{"formula": "α-cristobalite SiO2(101) with 4.9 single silanols per nm²", "case": "S atom (in HMnS; bonded to H and Mn; accepting an H bond from O) of the adsorbed product of the step O-Mn(EtCp)* + H2S → O-Mn(SH)* + EtCpH (earlier: Mn(EtCp)2 binds at O-H and loses EtCp as EtCpH), coverage 0.61 per nm²", "xc": "PBEsol ΔSCF on r2SCAN+rVV10 geometries", "remark": "its lab check passed, but had no case like this; the product may have lower forms", "S 2p3/2 binding energy (referenced to the vacuum level of the adsorbate-free surface, calibrated to one measured line) [eV]": 167.45}